the RPA on two polymorphs predicts that α-PbO2-type MgH2 has a random-phase approximation (RPA) correction to the energy with respect to the initial structure of 0.0 meV/atom, an energy with respect to the starting phase in the random-phase approximation of 0.0 meV/atom and a reduction in the energy above the starting structure due to the RPA correction of 0.0 meV/atom.